Calculated properties

* bare GaN (10-10) substrate, surface Ga atom (bonded to 3 N, and to C of the adsorbate; 0.1 Å above the adsorbate-free surface's top heavy atom; one of 2 alike) beside reacted AlEt3 (split into C2H5Al (on Ga and N) and 2 × C2H5 (on Ga)), at a coverage of 1.01/nm²: r2SCAN ΔSCF on r2SCAN+rVV10 geometries (remark: its lab check passed, but had no case like this; other products may be lower) ΔEB(Ga 2p3/2) relative to the substrate line -0.02 eV, Ga 2p3/2 CLS in the initial-state approximation, relative to the substrate peak -0.06 eV, relaxation contribution to the Ga 2p3/2 chemical shift with respect to the substrate peak 0.04 eV
* bare β-Ga2O3(010), surface Ga atom (bonded to 5 O; 1.7 Å below the adsorbate-free surface's top heavy atom) beside reacted B2H6 (split into B2H5 (on O) and H (on Ga)), coverage 0.73 per nm²: r2SCAN ΔSCF on r2SCAN+rVV10 geometries (remark: its lab check passed, but had no case like this; the surface is metastable, as it has a lower form; other products may be lower) ΔEB(Ga 2p3/2) relative to the substrate line 0.06 eV, Ga 2p3/2 CLS in the initial-state approximation, relative to the substrate peak 0.06 eV, relaxation contribution to the Ga 2p3/2 chemical shift with respect to the substrate peak 0.00 eV